First-principles data

Crystal & Theory & Total magnetic moment per atom [μB per atom] \\
\hline
La2Hf2O7 pyrochlore & HSE06 hybrid DFT & 0.0 \\